bare Mo(110), surface Mo atom (bonded to 10 Mo, and to 2 C of the adsorbate; level with the adsorbate-free surface's top heavy atom) beside intact adsorbed CoCp2, coverage 0.89 per nm² / r2SCAN+rVV10 (remark: partly dissociated, with a bond stretched by over 18%) / shortest Mo–Mo bond length: 2.64 Å / maximum bond distance r$_{max}$(Mo–Mo): 3.23 Å / min. Mo-C bond length (C in adsorbate): 2.24 Å / d$_{max}$(Mo–C) to the adsorbate: 2.53 Å